{"compound": "LiGe (lithium germanide)", "space_group": "I4₁/a", "method": "r2SCAN meta-GGA", "elastic constant C16 [GPa]": -2.4}
{"compound": "YPt₂Ge₂ (yttrium platinum germanide)", "space_group": "C2/m", "method": "r2SCAN meta-GGA", "interband contribution to ε2 at 3 eV": 12, "interband contribution to ε2 at 5 eV": 8.6}
{"compound": "Mn4GaGe3", "space_group": "R3", "method": "r2SCAN meta-GGA", "modulus of rigidity (G) [GPa]": 45.9, "Young's modulus (Y) [GPa]": 115, "ν": 0.26, "volumetric mass density [g/cm^3]": 7.28, "modulus of hydrostatic compression [GPa]": 78.6, "A^U": 0.25}
{"compound": "Cu2SF", "space_group": "Imma", "method": "r2SCAN meta-GGA", "plasma frequency [eV]": 3.37, "vF,rms [×10⁵ m/s]": 3.65, "resistivity–mean free path product (ρλ) [×10⁻¹⁶ Ω m²]": 16.8, "lowest plasma frequency ωp [eV]": 1.50, "highest plasma frequency ωp in any direction [eV]": 4.00, "ρλ along the most favorable axis [×10⁻¹⁶ Ω m²]": 11.9}
{"compound": "MgRh7", "space_group": "Fm-3m", "method": "r2SCAN meta-GGA", "unscreened Drude plasma energy [eV]": 7.42, "lowest volume plasmon energy Ep [eV]": 8.41, "plasmonic FOM (−Re ε/Im ε) at 633 nm": 1.6, "absorptance averaged over the solar spectrum in the opaque limit [%]": 17, "daylight transmission at 10 nm thickness [%]": 16, "mean imaginary dielectric constant ε₂ due to interband transitions at wavelengths of 800 to 2500 nm": 77}
{"compound": "Y-Ir-In compound Y₄IrIn₃", "space_group": "P4/mmm", "method": "r2SCAN meta-GGA", "magnetization [T]": 0.008, "DOS spin polarization at EF [%]": -4}
{"compound": "Zr-Co-Pt compound ZrCo₄Pt", "space_group": "F-43m", "method": "r2SCAN meta-GGA", "wavelength of the reflectance dip [nm]": 580, "reflectivity at the dip wavelength [%]": 50}
{"compound": "Li-Ag-Al compound LiAg₂Al", "space_group": "Fm-3m", "method": "r2SCAN meta-GGA", "ε1 at 633 nm": -13, "imaginary permittivity ε″ at 633 nm": 2.1}